Computed values

Within r²SCAN+rVV10//rev-vdW-DF2, the reaction Co(cyclo[CCHCHCHCH])* → Co* + cyclo[CCHCHCHCH]* on Co/Si-terminated CoSi(100) precovered with 15.4 Si per nm² (simulation cell of 1.17 nm² in the surface plane) (remark: the same calculation in rev-vdW-DF2 missed its lab check on clean surfaces' barriers; the surface itself rearranges; the layer rearranges into a higher form than its reference, and a lower one may exist; the barrier may be too high, as the path starts above the reactants' lowest state; the saddle has no imaginary mode on a rigid slab; the slab's lower magnetic state isn't used) is found to have an ETS − E(separately adsorbed products) of 2.48 eV. the gas-phase ion-pair formation e⁻ + LuCl3 → LuCl2⁺ + Cl⁻ + e⁻ was studied in r²SCAN-D4//ωB97X-D3(BJ) (remark: not checked against measurements), where its thermochemical reaction threshold ΔE(0 K) equals 8.62 eV. Within r²SCAN+rVV10 with spin–orbit coupling, the in-layer Ni interstitial defect in free-standing ML 2H-MoSe2 (remark: the same atoms are lower as another defect; such values missed their lab check) is found to have a (0/−) CTL above the VBM of 1.54 eV, a (0/−) CTL below the CBM of -0.08 eV and a vacuum-aligned ε(0/-1) of -3.94 eV. Within optB88-vdW//rev-vdW-DF2, the transfer of an hfac ligand from adsorbed AlH2(hfac) to the Ru(0001) surface to leave adsorbed AlH2 (hfac: hexafluoroacetylacetonate) (remark: this method puts whole depositions too far uphill) is found to have a reaction energy at infinite separation of the adsorbed species of 1.00 eV. AlMe3 adsorbed on Si(111), with one CH3 on each top Si atom (0.87 intact molecules per nm²) was studied in r²SCAN+rVV10, where its adsorbate net charge from Bader analysis equals -0.01 e and its change in vacuum level on adsorption equals 0.25 eV. the reaction [Ni(H2O)6]²⁺ + H2P2O7²⁻ ⇌ [Ni(H2P2O7)(H2O)5] + H2O in aqueous solution (ligand, in any protonation state: pyrophosphate) was studied in ωB97M-V/SMD//B3LYP-D4 with no outer waters (remark: this method missed its lab check; the method's mean absolute error on like measurements is 8.1 log units), where its log K for binding at 25 °C equals 11.4 and its standard Gibbs free energy change for the reaction at 25 °C equals -65.1 kJ/mol. Within HSE06 on r²SCAN+rVV10 geometries, wurtzite-type AlN with magnesium substituted on 12.5% and zirconium on 12.5% of the cation sites (0 GPa, one Al36Mg6Zr6N48 quasirandom supercell, lowest of the unconstrained ferroelectric switching paths found, 48 formula units) is found to have a calculated energy band gap (at the transition state) of 3.29 eV. Within r²SCAN, C_O in MgO (remark: the spin is unsure) is found to have a C local moment for q = 0 (PAW sphere) of 0.78 μB and a C local moment for q = -1 (PAW sphere) of 0.37 μB.